Computed values

Task: estimate the r2SCAN result for BaNiPuS3 (space group Cmcm, no. 63).
Answer: resistivity times mean free path along worst axis 577 ×10⁻¹⁶ Ω m² and spin polarisation of current 100 %

Task: estimate the r2SCAN+U result for Zn5MnO4(BO3)2 (space group Pmc21, no. 26).
Answer: electrons per atom (filled shells, O 2p) 5.1 and band centre from the Fermi level (filled shells, O 2p) -4.02 eV

Q: What does r2SCAN give for Hf3NbC2As2 (space group P3m1, no. 156)?
A: The colour CIELAB (L*) is 73, the colour CIELAB (a*) is 4, the colour CIELAB (b*) is 6 and the colour CIELAB (C*) is 7.

Q: What does r2SCAN+rVV10 give for CeYH2I4 (space group P-6m2, no. 187)?
A: The electrons per atom (filled shells, Ce 5d) is 2.0, the electrons per atom (filled shells, Ce 4f) is 1.2, the band centre from the valence band top (filled shells, Ce 4f) is -0.32 eV, the electrons per atom (filled shells, Y 4d) is 1.9, the electrons per atom (filled shells, H 1s) is 1.2 and the band centre from the valence band top (filled shells, H 1s) is -3.61 eV.

Task: estimate the r2SCAN+rVV10 result for C20H14O4 (space group P-1).
Answer: electron mass (at 14° from [011]) 3.0 m_e, electron mass (at 16° from [01−1]) 8.6 m_e and electron mass (at 12° from the normal to the bc plane) 34 m_e

Q: What does r2SCAN give for CrFePt6 (space group P4/mmm, no. 123)?
A: The shear modulus is 93.9 GPa, the Young's modulus is 249 GPa, the Poisson ratio is 0.33, the density is 18 g/cm³, the hydrostatic bulk modulus is 240 GPa and the universal anisotropy index is 0.24.

Q: What does r2SCAN give for TiCoZn2 (space group Pmmn, no. 59)?
A: The log moment slope with log volume is 3.28 and the hydrostatic bulk modulus is 128 GPa.

In experiments on KBiGeS4 (monoclinic), the density is 4.045 g/cm³ (calculated from X-ray cell).
Q: What does r2SCAN+rVV10 give for KBiGeS4 (space group P21/c, no. 14)?
A: The shear modulus is 15.3 GPa, the Young's modulus is 37.5 GPa, the Poisson ratio is 0.22, the density is 4.12 g/cm³, the hydrostatic bulk modulus is 22.0 GPa and the universal anisotropy index is 0.84.

Task: estimate the r2SCAN result for La3Ir7Ga2 (space group R-3m, no. 166).
Answer: states at the Fermi level 0.59 per eV per atom

Q: What does HSE06 give for BaNb4O11 (space group P6322)?
A: The calculated band gap is 4.14 eV.

Q: What does HSE06 give for Ag4Cu6F19 (space group I23, no. 197)?
A: The calculated band gap is 0.79 eV.

Task: estimate the r2SCAN+rVV10 result for C40H26Br2 (space group C2, no. 5).
Answer: shear modulus 4.2 GPa, Young's modulus 11.0 GPa, Poisson ratio 0.33, density 1.55 g/cm³, hydrostatic bulk modulus 10.4 GPa and universal anisotropy index 1.3

Q: What does r2SCAN give for CaRh2O4 (space group Fd-3m, no. 227)?
A: The bulk modulus is 175 GPa.

Task: estimate the r2SCAN+rVV10 result for GaSiS3 (space group P-31m, no. 162).
Answer: electrons per atom (filled shells, Ga 4s) 1.0, band centre from the valence band top (filled shells, Ga 4s) -6.95 eV, electrons per atom (filled shells, Ga 4p) 1.7, electrons per atom (filled shells, Si 3p) 2.4, electrons per atom (filled shells, S 3p) 4.5 and band centre from the valence band top (filled shells, S 3p) -2.88 eV

Task: estimate the r2SCAN result for La3ONS2 (space group C2/m, no. 12).
Answer: gap slope with pressure -52.0 meV/GPa, calculated gap slope with log volume 3.25 eV, calculated least direct gap slope with log volume 3.25 eV and hydrostatic bulk modulus 62.4 GPa

Q: What does r2SCAN give for NbMoN (space group P4/nmm)?
A: The bulk modulus is 304 GPa.